DFT results

double perovskite tricalcium tungstate
functional: HSEsol
magnetic moment: 0.0 Bohr magnetons per atom